formula  space group  functional  result  experiment
tetragonal F5 Mn1 Rb2  P4/mmm  r2SCAN+U fit to orders  Curie-Weiss temperature from energy mapping -170 K  Curie-Weiss temperature = -400 K (magnetic susceptibility)
cubic Mg5 Sb2 Te2  F-43m  HSE06 hybrid DFT  computed smallest direct band-gap energy Eg,dir 0.37 eV  -